1. Na2PbI4 [Cmmm]: PBEsol volume 37.7 A^3/atom
2. Mg2CoZn2Hg [C2/m]: PBEsol bulk modulus 93 GPa
3. Na2ScO6I [R-3]: r²SCAN lowest zone-centre optic mode frequency (negative when imaginary) 72.83 cm^-1
4. Sn2Ge2Se3Te [Pm], +4.5% strain along [010], no Poisson relaxation: rVV10 (remark: without LO-TO splitting) highest-frequency Γ mode without LO–TO splitting 191 cm^-1
5. Ba2AlSbO6 [Fm-3m]: PBEsol (remark: without LO-TO splitting) highest-frequency Γ mode without LO–TO splitting 714 cm^-1
6. AuPt2Sn [P4/mmm]: optB88-vdW formation energy -0.16 eV atom⁻¹
7. MgZnO2 [R3m], +3.6% biaxial strain in the (10-10) plane: G0W0+BSE index of refraction at 589 nm (excitons included) 1.993
8. Sr4Po3S [Pm-3m]: r2SCAN+D3(BJ)-ATM lowest zone-centre optic mode frequency (negative when imaginary) -40.26 cm^-1, mean electronic dielectric constant ε_∞ 5.682, mean long-wavelength refractive index 2.384, n_e − n_o 0.000
9. Sc4La3BiO12 [P1]: r²SCAN (remark: without LO-TO splitting) highest-frequency Γ mode without LO–TO splitting 694 cm^-1
10. TiSiC2 [P-4m2], +2% strain along [001], no Poisson relaxation: mBJ theoretical direct gap E_g,dir 0.907 eV
11. Ba2AgO2Br [R-3m]: PBEsol lowest zone-centre optic mode frequency (negative when imaginary) 42.86 cm^-1, average lattice thermal conductivity at 300 K 3.182 W/m-K, phonon thermal conductivity perpendicular to the c-axis at 300 K 3.244 W/m-K, c-axis lattice thermal conductivity at 300 K 3.058 W/m-K, isotropic average of the lattice thermal conductivity tensor at 300 K in the absence of isotopic disorder 3.199 W/m-K
12. moissanite-6H (carborundum), (10-10)-plane biaxial strain: +1%: HSE06 theoretical VBM–CBM gap 2.80 eV [observed: unstrained SiC (6H, P63mc): band gap 2.86 eV (298 K, indirect)]